| crystal | space group | case | theory | calculated electronic band gap [eV] |
|---|---|---|---|---|
| orthorhombic LiCaAs (001) | Pnma | 15.7 Å thick | HSE06 | 1.25 |
| trigonal Fe₄Co (10-10) | P-3m1 | 4.2 Å thick | HSE06 | 0.00 |
| orthorhombic AgBC₄P₂N₂ | Cmm2 | - | DD-r2SCANH | 5.83 |
| AgLiCdSiS4 | I-4 | - | HSE06 | 2.90 |